Compound	Space group	Theory	Result
KCrBr2F	P4/mmm	r2SCAN+U+rVV10	minimum Cr–F interatomic distance 1.96 Å; minimum Cr–Br interatomic distance 2.72 Å; minimum K–Br interatomic distance 3.35 Å
Ti5Ru6Zn intermetallic	Immm	r²SCAN	minimum Ti–Ru interatomic distance 2.58 Å; minimum Ru–Zn interatomic distance 2.67 Å
Ruddlesden–Popper SrTb2Fe2O7	-	r2SCAN+U	minimum Fe–O interatomic distance 1.95 Å; minimum Tb–O interatomic distance 2.19 Å; minimum Sr–O interatomic distance 2.58 Å
lithium yttrium aluminum sulfide Li3Y2AlS6	C2/m	r²SCAN	minimum Al–S interatomic distance 2.47 Å; minimum Li–S interatomic distance 2.55 Å; minimum Y–S interatomic distance 2.71 Å
Na3Sr3AlAs4	P63mc	r2SCAN+rVV10	minimum Al–As interatomic distance 2.49 Å; minimum Na–As interatomic distance 2.92 Å; minimum Sr–As interatomic distance 3.18 Å
rubidium neodymium samarium selenide Rb4Nd3SmSe8	R-3m	r2SCAN+rVV10	minimum Sm–Se interatomic distance 2.95 Å; minimum Nd–Se interatomic distance 2.97 Å; minimum Rb–Se interatomic distance 3.42 Å
Hf6CP2	P21/c	r²SCAN	minimum Hf–C interatomic distance 2.24 Å; minimum Hf–P interatomic distance 2.59 Å
Fr6I2Br3	C2/m	r2SCAN+rVV10	minimum Fr–Br interatomic distance 3.69 Å; minimum Fr–I interatomic distance 3.88 Å
MnFeRh6 intermetallic	P4/mmm	r²SCAN	minimum Fe–Rh interatomic distance 2.66 Å; closest Rh–Rh contact distance 2.66 Å; minimum Mn–Rh interatomic distance 2.68 Å
thallium thorium fluoride Tl2ThF6	P-62m	r²SCAN	minimum Th–F interatomic distance 2.29 Å; minimum Tl–F interatomic distance 2.76 Å
C5H3CuN5O2	C2/c	r2SCAN+rVV10	minimum C–H interatomic distance 1.08 Å; closest N–N contact distance 1.15 Å; minimum C–O interatomic distance 1.24 Å; minimum C–N interatomic distance 1.33 Å; minimum Cu–N interatomic distance 1.96 Å
C13H12ClNO	P-1	r2SCAN+rVV10	minimum H–O interatomic distance 1.01 Å; minimum H–N interatomic distance 1.02 Å; minimum C–H interatomic distance 1.08 Å; minimum C–O interatomic distance 1.36 Å; closest C–C contact distance 1.38 Å; minimum C–Cl interatomic distance 1.74 Å
Ca2AgBiS4	Fmm2	r²SCAN	minimum Bi–S interatomic distance 2.65 Å; minimum Ag–S interatomic distance 2.69 Å; minimum Ca–S interatomic distance 2.83 Å
Ta2Ni4Zn3 intermetallic	P-3m1	r²SCAN	closest Ni–Ni contact distance 2.44 Å; minimum Ni–Zn interatomic distance 2.49 Å; minimum Ta–Ni interatomic distance 2.51 Å
Sr2Ca2Ag15 intermetallic	R-3m	r²SCAN	closest Ag–Ag contact distance 2.80 Å; minimum Ca–Ag interatomic distance 2.95 Å; minimum Sr–Ag interatomic distance 3.35 Å
sodium calcium protactinium oxide Na3Ca2PaO6	C2/m	r²SCAN	minimum Pa–O interatomic distance 2.18 Å; minimum Ca–O interatomic distance 2.36 Å; minimum Na–O interatomic distance 2.46 Å
Co4CuGa11 intermetallic	P2/m	r²SCAN	minimum Co–Ga interatomic distance 2.27 Å; minimum Co–Cu interatomic distance 2.47 Å
rubidium aluminum arsenide Rb3Al2As3	P21/m	r2SCAN+rVV10	minimum Al–As interatomic distance 2.44 Å; minimum Rb–As interatomic distance 3.37 Å
bismuth oxide fluoride (BiOF)	P21/c	r²SCAN	minimum Bi–O interatomic distance 2.18 Å; minimum Bi–F interatomic distance 2.46 Å
BaNiAl4 intermetallic	Pmma	r²SCAN	minimum Ni–Al interatomic distance 2.29 Å; minimum Ba–Ni interatomic distance 3.48 Å
LuCuW2O8	P2/c	r²SCAN	minimum W–O interatomic distance 1.79 Å; minimum Cu–O interatomic distance 2.06 Å; minimum Lu–O interatomic distance 2.18 Å
Ba2Pd2Zn15 intermetallic	R-3m	r²SCAN	closest Zn–Zn contact distance 2.55 Å; minimum Pd–Zn interatomic distance 2.75 Å; minimum Ba–Pd interatomic distance 3.19 Å
C13H19NO7	P21	r2SCAN+rVV10	minimum H–O interatomic distance 0.97 Å; minimum C–H interatomic distance 1.08 Å; minimum C–O interatomic distance 1.26 Å; minimum C–N interatomic distance 1.36 Å
CuAsS2	R-3	r²SCAN	minimum As–S interatomic distance 2.24 Å; minimum Cu–S interatomic distance 2.24 Å
Ca6RuGa2 intermetallic	P-62m	r²SCAN	minimum Ca–Ru interatomic distance 2.89 Å; minimum Ca–Ga interatomic distance 3.24 Å
YAg2GeSe4	Cm	r²SCAN	minimum Ge–Se interatomic distance 2.51 Å; minimum Ag–Se interatomic distance 2.77 Å; minimum Y–Se interatomic distance 2.78 Å
francium sodium actinium fluoride Fr2NaAcF6	Fm-3m	r²SCAN	minimum Na–F interatomic distance 2.33 Å; minimum Ac–F interatomic distance 2.40 Å; minimum Fr–F interatomic distance 3.34 Å
Ca2Cu4Ga3Sn intermetallic	P-4m2	r²SCAN	minimum Cu–Ga interatomic distance 2.41 Å; minimum Cu–Sn interatomic distance 2.59 Å; minimum Ca–Cu interatomic distance 3.21 Å
Ir2PdGa3 intermetallic	P4/mmm	r²SCAN	minimum Ir–Ga interatomic distance 2.61 Å; minimum Pd–Ga interatomic distance 2.69 Å
Cs8Au2S3	Cmmm	r2SCAN+rVV10	minimum Cs–S interatomic distance 3.34 Å; minimum Cs–Au interatomic distance 3.54 Å
NiAmAtO6	P312	r2SCAN+U	minimum Ni–O interatomic distance 2.06 Å; minimum At–O interatomic distance 2.14 Å; minimum Am–O interatomic distance 2.19 Å
iron nickel zinc nitride FeNi2ZnN	P4/mmm	r²SCAN	minimum Fe–N interatomic distance 1.88 Å; minimum Ni–N interatomic distance 1.88 Å; minimum Ni–Zn interatomic distance 2.66 Å